Computed values

- cubic Y2O3 (Ia-3), complex of N on the O site and F on the O site, charge +1, spin 1/2, about C1 symmetry, nucleus: O with 4 Y at 2.21 to 2.34 Å, 4.64 Å from the atom with the most spin: DFT-HSE06 isotropic ¹⁷O hyperfine coupling a -5.71 MHz, axial ¹⁷O hyperfine coupling b (A∥ = a + 2b) -2.45 MHz, quadrupole coupling eQVzz/h of ¹⁷O -0.70 MHz, field-gradient asymmetry η 0.75, net spin on the atom (in its Voronoi cell) 0.014 electrons, net s spin on the atom (in its PAW sphere) 0.001 electrons
- β-Ga2O3 (C2/m), Li on Ga's site next to Sn on Ga's site, charge 0, spin 1/2, on the Ga site with 6 O at a mean 2.00 Å and the Ga site with 6 O at a mean 2.00 Å, about C1 symmetry, nucleus: O with 2 Ga at 1.80 Å and 1 Li at 1.97 Å, 2.91 Å from the atom with the most spin: DFT-HSE06 isotropic ¹⁷O hyperfine coupling a -8.84 MHz, axial ¹⁷O hyperfine coupling b (A∥ = a + 2b) -5.98 MHz, quadrupole coupling eQVzz/h of ¹⁷O 5.75 MHz, field-gradient asymmetry η 0.57, net spin on the atom (in its Voronoi cell) 0.033 electrons, net s spin on the atom (in its PAW sphere) 0.001 electrons
- monoclinic HfO2 (P2_1/c), complex of Ti on the Hf site and S on the O site, charge -2, spin 1, on the O site with 3 Hf at a mean 2.08 Å, about C1 symmetry, nucleus: O with 2 Hf at 1.99 to 2.03 Å and 1 Ti at 2.19 Å, 2.19 Å from the atom with the most spin: PBEsol on HSE06 geometries isotropic ¹⁷O hyperfine coupling a 2.07 MHz, axial ¹⁷O hyperfine coupling b (A∥ = a + 2b) -0.56 MHz, quadrupole coupling eQVzz/h of ¹⁷O 1.02 MHz, net spin on the atom (in its Voronoi cell) 0.034 electrons
- sapphire (Al2O3), Pd on the Al site, charge 0, spin 1/2, about C1 symmetry, nucleus: O with 3 Al at 1.87 to 2.02 Å and 1 Pd at 2.01 Å, 2.01 Å from the atom with the most spin, mean of 3 alike: DD-PBE0 on HSE06 geometries isotropic ¹⁷O hyperfine coupling a -17.2 MHz, axial ¹⁷O hyperfine coupling b (A∥ = a + 2b) -4.54 MHz, quadrupole coupling eQVzz/h of ¹⁷O -4.28 MHz, net spin on the atom (in its Voronoi cell) 0.020 electrons
- monoclinic ZrO2, complex of La on the Zr site and Hf on the Zr site, charge 0, spin 1/2, about C1 symmetry, nucleus: O with 3 Zr at 2.06 to 2.16 Å, 4.96 Å from the atom with the most spin: DFT-HSE06 (remark: a lower, rearranged state exists) isotropic ¹⁷O hyperfine coupling a -1.99 MHz, axial ¹⁷O hyperfine coupling b (A∥ = a + 2b) -2.43 MHz, quadrupole coupling eQVzz/h of ¹⁷O -0.68 MHz, field-gradient asymmetry η 0.76, net spin on the atom (in its Voronoi cell) 0.013 electrons, net p spin on the atom (in its PAW sphere) 0.012 electrons
- alpha-quartz SiO2 (P3_221), complex of Mg on the Si site and Ge on the Si site, charge -1, spin 1/2, about C1 symmetry, nucleus: O with 1 Si at 1.61 Å and 1 Ge at 1.74 Å, 2.86 Å from the atom with the most spin: DD-PBE0 on HSE06 geometries (remark: HSE06, which gave the structure, may spread the hole too far) isotropic ¹⁷O hyperfine coupling a -0.94 MHz, axial ¹⁷O hyperfine coupling b (A∥ = a + 2b) -4.24 MHz, quadrupole coupling eQVzz/h of ¹⁷O -6.87 MHz, net spin on the atom (in its Voronoi cell) 0.020 electrons
- HfZrO4 (Pc), complex of Y on the Zr site and W on the Hf site, polar orthorhombic phase, Hf and Zr in alternate (001) planes, charge -1, spin 1, about C1 symmetry, nucleus: O with 1 W at 2.10 Å, 2 Zr at 2.15 to 2.30 Å and 1 Hf at 2.22 Å, 2.1 Å from the atom with the most spin: DFT-HSE06 isotropic ¹⁷O hyperfine coupling a 1.35 MHz, axial ¹⁷O hyperfine coupling b (A∥ = a + 2b) 1.89 MHz, net spin on the atom (in its Voronoi cell) 0.059 electrons, net p spin on the atom (in its PAW sphere) 0.012 electrons
- rutile (TiO2), Rh on the Ti site, charge +2, spin 3/2, about C2 symmetry, nucleus: O with 1 Rh at 1.95 Å and 2 Ti at 1.96 to 1.99 Å, 1.95 Å from the atom with the most spin, mean of 2 alike: DFT-HSE06 (remark: the ground state is unsure) isotropic ¹⁷O hyperfine coupling a -2.25 MHz, axial ¹⁷O hyperfine coupling b (A∥ = a + 2b) 3.67 MHz, quadrupole coupling eQVzz/h of ¹⁷O -4.46 MHz, field-gradient asymmetry η 0.63, net spin on the atom (in its Voronoi cell) 0.104 electrons, net s spin on the atom (in its PAW sphere) 0.001 electrons
- hexagonal La2O3, Ni on the La site, charge +1, spin 2, about Cs symmetry, nucleus: O with 1 Ni at 1.87 Å and 3 La at 2.52 to 2.62 Å, 1.87 Å from the atom with the most spin: DD-PBE0 on HSE06 geometries (remark: a lower, rearranged state exists) isotropic ¹⁷O hyperfine coupling a -11.5 MHz, axial ¹⁷O hyperfine coupling b (A∥ = a + 2b) 4.17 MHz, quadrupole coupling eQVzz/h of ¹⁷O -3.65 MHz, net spin on the atom (in its Voronoi cell) 0.234 electrons
- zircon-type ZrSiO4, complex of an O vacancy and an O vacancy, charge -3, spin 1/2, about C1 symmetry, nucleus: O with 1 Si at 1.62 Å and 2 Zr at 2.11 to 2.28 Å, 2.28 Å from the atom with the most spin: r2SCAN on HSE06 geometries (remark: in a test radical the isotropic part was over 25% off the all-electron value) isotropic ¹⁷O hyperfine coupling a -8.55 MHz, axial ¹⁷O hyperfine coupling b (A∥ = a + 2b) -3.87 MHz
- rutile GeO2, complex of N on the O site and F on the O site, charge +1, spin 1/2, about C2v symmetry, nucleus: O with 3 Ge at 1.88 to 1.91 Å, 3.18 Å from the atom with the most spin, mean of 2 alike: DD-PBE0 on HSE06 geometries isotropic ¹⁷O hyperfine coupling a 0.45 MHz, axial ¹⁷O hyperfine coupling b (A∥ = a + 2b) -0.73 MHz, quadrupole coupling eQVzz/h of ¹⁷O 7.90 MHz, net spin on the atom (in its Voronoi cell) 0.003 electrons